Computed values

Q: What does GGA-PBE give for BiMnO3 (R3) (remark: not the ground state)?
A: The volume is 12.8 Å^3/atom.

Task: estimate the GGA-PBE result for Y2ZrNi4Si6 (yttrium zirconium nickel silicide) (I4/mmm).
Answer: a-axis lattice constant 3.796 Å and cell parameter along the c axis 29.18 Å

Task: estimate the LDA result for germanium(II) sulfide (GeS) (P6_3/mmc).
Answer: N(E) within ~0.2 eV of EF 0.138 states/eV per atom and mean carrier speed at the Fermi energy 7.222 10⁵ m/s

Task: estimate the r2SCAN+rVV10 result for CdCl2-type NiCl2 (R-3m) (-1% biaxial strain in the (0001) plane) (remark: without LO-TO splitting).
Answer: highest Γ-point phonon frequency 283 cm⁻¹

Task: estimate the PBEsol+D3(BJ) result for ordered Mg0.25Zn0.25Cd0.5O (Cmc2_1) (biaxially strained by -2.4% in the (010) plane).
Answer: computed energy gap 0.56 eV

Q: What does MEAM (force field) give for NiMn (P4/mmm) (+1.5% uniaxial strain along [001])?
A: The strain energy is 0.924 meV/atom and the applied uniaxial stress (σ > 0 for tension) is 1.713 GPa.

Q: What does revTPSS give for ordered In0.5Ga0.5As (P3m1) (biaxially strained by -1.5% in the (0001) plane)?
A: The strain energy is 4.903 meV/atom and the ⟨σ∥⟩ (tension positive) is -1.970 GPa.

Task: estimate the LDA result for SnMoTe4 (tin molybdenum telluride) (P3m1).
Answer: computed energy gap 0.00 eV

Q: What does GGA-PBEsol give for Nb2TiVO8 (niobium titanium vanadium oxide) (Pmmm)?
A: The distance from titanium to the furthest atom in its first coordination sphere is 2.028 Å.

Task: estimate the PBE0@PBE result for Pb3Ge3WO12 (R3).
Answer: computed direct gap Eg,dir 5.797 eV

Q: What does GGA-PBEsol give for Pb3SnTi2O9 (P4/mmm)?
A: The a-axis lattice constant is 3.980 Å, the cell parameter along the c axis is 11.88 Å, the calculated density is 8.651 g/cc and the average nearest-neighbour interatomic distance is 2.123 Å.

Q: What does GGA-PBE give for CoCdO3 (R-3)?
A: The computed energy gap is 0.00 eV.

Q: What does SevenNet-0 (machine-learned potential) give for Sn2FeTaO6 (tin iron tantalum oxide) (P4/mmm) (remark: not the ground state)?
A: The lowest zone-centre optic mode frequency (negative when imaginary) is -192.9 cm⁻¹.

Task: estimate the r²SCAN result for ordered Mg0.5Zn0.5O (P-4m2).
Answer: formation enthalpy -2.23 eV atom⁻¹

Q: What does GGA-PBE give for Li2BiCl5 (lithium bismuth chloride) (I4/m)?
A: The formation enthalpy is -1.38 eV atom⁻¹.

Q: What does GGA-PBE give for Cu2NiS3 (copper nickel sulfide) (P-6m2)?
A: The formation enthalpy is -0.19 eV atom⁻¹.

Task: estimate the LDA result for bcc elemental iron (Im-3m) (+3% (001) biaxial strain, out-of-plane dimension fixed).
Answer: total magnetic moment per atom 2.06 μ_B/atom
In the lab, unstrained Fe (bcc, Im-3m) shows a saturation moment per atom of 2.18 μB (derived from saturation magnetisation).

Task: estimate the GGA-PBEsol result for ScIrSi3 (scandium iridium silicide) (I4mm).
Answer: calculated density 6.640 g/cc, average nearest-neighbour interatomic distance 2.437 Å, a-axis lattice constant 4.057 Å, cell parameter along the c axis 9.767 Å and average nearest-neighbor distance at the 17-coordinate Sc site 3.155 Å

Task: estimate the GGA-PBEsol result for ordered In0.5Ga0.5P0.75As0.25 (Cm) (remark: without LO-TO splitting).
Answer: highest Γ-point phonon frequency 351 cm⁻¹

Q: What does PET-OMat-S (machine-learned potential) give for PtNiGeSi (Pmn2_1)?
A: The volume is 14.6 Å^3/atom.

Q: What does GGA-PBE give for Heusler TiFe2Sn (Fm-3m) (+1% biaxial strain in the (001) plane) (remark: doubtful)?
A: The N(E) within ~0.2 eV of EF is 0.141 states/eV per atom.

Q: What does GGA-PBE give for GeSi4 (R3m) (+1% uniaxial strain along [0001])?
A: The volume is 21.1 Å^3/atom.

Task: estimate the MACE-MPA-0 (machine-learned potential) result for TiNbN2 (titanium niobium nitride) (P3m1).
Answer: C44 55.17 GPa, isotropic Poisson ratio (VRH) 0.385, vL (polycrystal) 7.276 km/s, transverse wave speed cT in a polycrystalline solid 3.151 km/s and θD from elastic constants 457.6 K

Task: estimate the LDA result for TiCrCSi (R3m) (pressure: 6 GPa).
Answer: computed energy gap 0.00 eV

Task: estimate the MACE-MPA-0 (machine-learned potential) result for Hf2MoSi6 (hafnium molybdenum silicide) (I4/mmm).
Answer: K0 153 GPa

Q: What does MACE-MPA-0 (machine-learned potential) give for Ba2ZrPbO6 (P4/mmm)?
A: The formation enthalpy is -2.61 eV atom⁻¹.

Q: What does CHGNet 0.3.0+D3(BJ) (machine-learned potential) give for NaCuO (sodium copper oxide) (I4/mmm) (uniaxial ε_[100] = +3%, ε⊥ = 0)?
A: The strain energy is 3.000 meV/atom and the applied uniaxial stress (σ > 0 for tension) is 2.061 GPa.

Task: estimate the GGA-PBE result for Ga2AlP3 (gallium aluminum phosphide) (Imm2) (at the lattice parameters of Ga2AlAs3).
Answer: Voigt–Reuss–Hill shear modulus 42.73 GPa and polycrystalline Young's modulus (Hill) 95.65 GPa

Task: estimate the LDA result for ordered LiTa0.5Nb0.5O3 (R-3).
Answer: computed direct gap Eg,dir 2.941 eV

Q: What does GGA-PBE give for YPbPS (P4/mmm) (+1.2% biaxial strain in the (001) plane)?
A: The N(E) within ~0.2 eV of EF is 0.068 states/eV per atom, the strain energy is 3.805 meV/atom and the ⟨σ∥⟩ (tension positive) is 2.106 GPa.

Q: What does GGA-PBEsol give for WMo2Si6 (tungsten molybdenum silicide) (C222) (+1% uniaxial deformation along [100]) (remark: without LO-TO splitting)?
A: The highest Γ-point phonon frequency is 423 cm⁻¹.

Task: estimate the LDA result for titanium monosilicide (TiSi) (Cmmm) (remark: without LO-TO splitting).
Answer: highest Γ-point phonon frequency 375 cm⁻¹